{"compound": "amorphous InGaZnO4", "system": "O atom (bonded to 2 In, 1 Ga and 1 Zn; 3.65 Å from the defect) at interstitial H (charge -1; as a hydroxyl; nearest metals Zn at 2.4 Å, Ga at 2.7 Å, In at 2.8 Å, In at 2.9 Å and Zn at 3.3 Å)", "method": "r²SCAN", "remark": "such values missed their lab check; a learned potential made the glass; metals trap two of the electrons, and in HSE06 such forms are almost never as stable as charge +1; includes a lasting rearrangement of the glass", "quadrupole coupling C_Q of ¹⁷O [MHz]": -2.02, "field-gradient asymmetry η": 0.60}
{"compound": "amorphous SiO2", "system": "one H2O molecule, at one cell's bottleneck, in a ring of 11 Si and 11 O atoms, centred 2.18 Å from the nearest atom of the undisturbed glass, closest contact H to O 1.71 Å", "method": "transition-state theory on r2SCAN+rVV10", "remark": "this method missed its lab check on average over such films; a learned potential made the glass; a lower path may be missing; the top is approximate, as no saddle converged; uncertain by an order of magnitude or more; a real film may be far more permeable", "log10 of the permeability in mol/(m s Pa) (that cell's, dilute gas, 200 °C)": -17.3, "log10 of the permeability in mol/(m s Pa) (that cell's, dilute gas, 400 °C)": -16.5, "log10 of the permeability in mol/(m s Pa) (that cell's, dilute gas, 900 °C)": -15.5}
{"compound": "Ru(101̄5) with adsorbed CH₃C(CH₂)C(CH₃)CHO", "method": "rev-vdW-DF2", "net Bader charge on the adsorbate [e]": -0.61, "work function change on adsorption (one adsorbate per 1.35 nm²) [eV]": -0.31, "highest harmonic wavenumber of the adsorbate [cm-1]": 3085}
{"compound": "acetic acid adsorbed on bare monoclinic HfO2(001)", "system": "coverage 0.95 per nm², intact", "method": "rev-vdW-DF2//r2SCAN+rVV10", "remark": "the surface is metastable, as it has a lower form; at best metastable, as a reacted form is lower in r2SCAN+rVV10; a bond of the surface opens", "adsorption energy (negative if bound) [eV]": -2.45}